Simulation summary

neutral Pt atom interacting with a neutral Pb atom in vacuum, lowest-energy state found, with respect to the isolated atoms by scalar-relativistic r2SCAN (remark: not checked against measurements) => interatomic potential energy U(r) at r = 0.45 Å 8293.5 eV, interatomic potential energy U(r) at r = 0.5 Å 5770.8 eV, interatomic potential energy U(r) at r = 0.6 Å 3034.7 eV, interatomic potential energy U(r) at r = 0.7 Å 1714.9 eV, interatomic potential energy U(r) at r = 0.8 Å 1010.3 eV, interatomic potential energy U(r) at r = 0.9 Å 616.1 eV
SiO(OH)⁺ + OH + 2e⁻ channel in electron ionization of gas-phase SiO(OH)2 by B2GP-PLYP-D3(BJ)//ωB97X-D3(BJ) (remark: not checked against measurements) => thermochemical threshold at 0 K 14.44 eV
hydroxylated α-cristobalite SiO2(101) (single silanols, 4.9 OH/nm²), band of the O-H stretch of OH bonded to Si (the lower in wavenumber of 2 such; one mode per cell) at the reacting site after the step O-Hf(C5H5)(NMe2)2* → O-HfH(C5H5)(NMe2)* + MeN=CH2 (earlier: HfCp(NMe2)3 binds at O-H and loses NMe2 as HNMe2), in-plane cell area of 1.6 nm² by rev-vdW-DF2 (remark: the product may have lower forms) => avg. bond length (stretching bonds) 0.986 Å
bare NiO(100) surface, reaction Ni* + SiF4(g) → [1 Si in Ni's place, with 2 F adsorbed]* + NiF2(g) at a top Ni atom (originally bonded to 5 O), surface area of 1.38 nm² per cell by ωB97M-V//r2SCAN+rVV10 (remark: not checked against measurements) => energy change of the conversion reaction 2.92 eV
gaseous ScOCl, name: chlorooxoscandium by binary-encounter-Bethe (BEB) theory on Hartree-Fock orbitals with an ωB97M-V threshold (remark: not checked against measurements; Hartree-Fock's electronic state may differ from DFT's) => electron-impact ionisation rate coefficient for Maxwellian electrons at kT = 2 eV 2.2e-16 m³/s, electron-impact ionisation rate coefficient for Maxwellian electrons at kT = 3 eV 1.9e-15 m³/s, electron-impact ionisation rate coefficient for Maxwellian electrons at kT = 5 eV 1.3e-14 m³/s, electron-impact ionisation rate coefficient for Maxwellian electrons at kT = 10 eV 6.3e-14 m³/s
gas-phase dissociative electron attachment e⁻ + Si(nBu)Cl2 → SiCl2⁻ + nBu by ωB97M-V//ωB97X-D3(BJ) (remark: not checked against measurements) => thermochemical threshold at 0 K 0.72 eV
gaseous N2F2⁺, doublet, cation of: difluorodiazene by ωB97X-D3(BJ) => r(N–F) 1.277 Å, N–N distance 1.199 Å
isolated slab of 8 cation layers cleaved from bulk α-Ga2O3 (corundum, R-3c) along the (01-12) plane, indexing cell 5.0 Å × 5.0 Å × 13.4 Å, HF uptake of 1 per 27 Å² per side by PBEsol on r2SCAN+rVV10 geometries (remark: not checked against measurements; sensitive to the arrangement of H) => magnitude of the vacuum potential step across the slab 0.00 eV
C-for-S substitution in a freestanding 1T-phase PtS2 monolayer by rev-vdW-DF2 (remark: such values missed their lab check) => E(+/0) - E_VBM -0.24 eV, E_CBM - E(+/0) 2.00 eV, vacuum-aligned ε(+1/0) -6.80 eV, E(0/-) - E_VBM 1.93 eV, E_CBM - E(0/-) -0.17 eV, vacuum-aligned ε(0/-1) -4.64 eV
reaction SiOC(CH3)(CHC(CH3)(O))* → acac* + Si* on Si-terminated CoSi2(111), acac: acetylacetonate by optB88-vdW//rev-vdW-DF2 (remark: not checked against measurements) => reaction energy for separately adsorbed reactants and products 0.18 eV
gas-phase dissociative ionization e⁻ + PCl2(OiPr) → PCl(OiPr)⁺ + Cl + 2 e⁻ by ωB97M-V//ωB97X-D3(BJ) (remark: not checked against measurements) => thermochemical threshold at 0 K 10.76 eV
amorphous SiBCN with 8 at.% H (Si28B24N54C8H10 model), reaction B-N + NH3 → B-NH2 + H-N of one molecule with one B-N bond, at a 1.45 Å bond chosen as representative, where the B under attack is bound to 2 N and 1 C and the departing N to 1 B and 2 Si, that N having back bonds at 104° and 116° to the bond by r2SCAN+rVV10 (remark: the glass is a bond-switching model; this glass's gap and easiest reactions may be those of defects; the attacked bond doesn't fully break) => ΔE_ZPE at the TS (vs. free gas + empty glass) -0.02 eV
Cu2O(100) with 5.6 bridging OH per nm² (a model of copper's native oxide), reaction [C5H7O2]* + Hf(NMe2)4 → NMe2* + [C5H7O2]Hf(NMe2)3* (Hf(NMe2)4 = tetrakis(dimethylamido)hafnium) at a full inhibitor layer of acetylacetone (enol) (bound by Hacac + OH* → C5H7O2* + H2O; 2.8 per nm²), 1.43 nm² cell, gas at 10 Pa by transition-state theory on r2SCAN+rVV10 (remark: not checked against measurements; from a constrained structure, not a true saddle; with estimated vibrations) => Arrhenius parameter Ea for the rate constant from the adsorbed state at 250 °C 1.91 eV, log10 A (s⁻¹), reaction from the adsorbed state, 250 °C 9.9, log10 of the first-order rate constant for reaction of the adsorbed species, in s⁻¹, at 250 °C -8.5, log10(r_fwd / s⁻¹) per site at 250 °C, reverse reaction neglected -18.6
e + Si3H8 → H + SiH(SiH3)2+ + 2e (dissociative ionization, gas phase) by PBE0-D3(BJ)//ωB97X-D3(BJ) (remark: not checked against measurements) => thermochemical threshold at 0 K 10.94 eV
AlN, B_Al-H_i associate, most stable geometry for each charge state by HSE06 (remark: not checked against measurements) => P_min (q = +1, EF at VBM), lowest principal value of the elastic dipole tensor Pij (P > 0 for expansion) -12.7 eV, intermediate principal value of the elastic dipole tensor (positive = expansive) for charge state +1, Fermi level at the VBM -6.3 eV, highest elastic dipole principal value for the defect with charge +1, Fermi level at the top of the valence band (expansion positive) 5.7 eV
the third transition state in the aqueous cleavage of the Sn-O bond of Sn(OH)3-OSi(OH)3 (a cluster model of a silicate of Sn) by H2O2 (keeping its O-O bond), 3 further explicit waters, etchant at 1 mol/L, a path on which the metal first binds the new group; at this point: Sn-O breaks by B3LYP-D4/C-PCM => Sn–O distance to the leaving group 3.070 Å, imaginary frequency magnitude 51 cm-1
Cl interstitial in amorphous In-Zn-O (In:Zn = 1:5), Fermi level at the conduction band edge, relative to ½Cl2 by HSE06 (relaxed in HSE06) (remark: a learned potential made the glass; not checked against measurements) => standard deviation of the formation energy over sites, charge state -1 0.34 eV
the gas-phase dissociation MoCl4(OiPr)⁺ → MoCl4 + OiPr⁺ (rearranged) by ωB97M-V//ωB97X-D3(BJ) (remark: not checked against measurements; far from the other functionals; the ion is at best metastable) => fragmentation energy at 0 K -0.84 eV
β-Si3N4(0001) terminated with 6.0 NH2 and 6.0 NH groups per nm², reaction N-SiH2(NEt2)* + NH2 → N-SiH(NEt2)* + NH3 (hydrogen abstraction by a radical; following N-H* + SiH2(NEt2)2 → N-SiH2(NEt2)* + HNEt2; the grafted Si is bonded to one NH of the surface), in-plane supercell area of 1.50 nm² by r2SCAN+rVV10 (remark: charges from the smooth valence density) => Bader charge on the reacting Si atom in the transition state 2.81 e, Bader charge on the reacting H atom in the transition state -0.50 e, Bader charge on the reacting N atom in the transition state -0.94 e
the reaction BH2Cl* → BHCl* + H* on Mo(321) by r2SCAN+rVV10//rev-vdW-DF2 (remark: not checked against measurements) => reaction energy for separately adsorbed reactants and products -0.34 eV
Si nitride Si-N bond cleavage by F⁻ (Si(NH2)F2-NHSiH3 cluster, water as solvent), extra explicit waters: 3, etchant: 1 M, mechanism: associative by LC-ωPBE-D3(BJ)/SMD//B3LYP-D4 (remark: this method missed its lab check) => Gibbs free energy of the reactant complex relative to the separated reactants at 25 °C 31.8 kJ mol⁻¹, Gibbs free energy change at 25 °C from the separated reactants to transition state 1 (Si-O bond-forming step) 59.4 kJ mol⁻¹, free energy of intermediate 1 (adduct) at 25 °C with respect to the separated reactants 30.7 kJ mol⁻¹, free energy of the second transition state (2 hydrogen transfers) with respect to the isolated reactants at 25 °C 49.9 kJ mol⁻¹, G_rel of intermediate 2 (adduct, 25 °C, reference: reactants at infinite separation) 23.3 kJ mol⁻¹, TS3 Gibbs energy vs. free reactants (2 H transfers, 25 °C) 19.8 kJ mol⁻¹
W (110), bare, reaction [S]* + HfCp(NMe2)3 → NMe2* + [S]Hf(C5H5)(NMe2)2* (HfCp(NMe2)3 = (cyclopentadienyl)tris(dimethylamido)hafnium) at a full inhibitor layer of butanethiol (bound by BuSH → C4H9* + S* + ½ H2; 2.7 per nm²), 1.48 nm² slab cell, gas phase at 10 Pa by transition-state theory on rev-vdW-DF2//r2SCAN+rVV10 (remark: not checked against measurements; from a constrained structure, not a true saddle; with estimated vibrations) => log10 of the first-order rate constant for reaction of the adsorbed species, in s⁻¹, at 250 °C -11.5
gaseous trimethoxy(phenyl)silane (SiPh(OMe)3), C atom (bonded to H and 2 C; C-C 1.39 Å; the higher in binding energy of 2 such), isolated molecule by r2SCAN+rVV10 => r(C-H) 1.08 Å
wurtzite AlN with Sr on 4.17% of the cation sites and Ge on 4.17% of the cation sites, stress-free, one quasi-random Al44Sr2Ge2N48 cell by r2SCAN => longitudinal acoustic velocity along c (open circuit) 10.41 km/s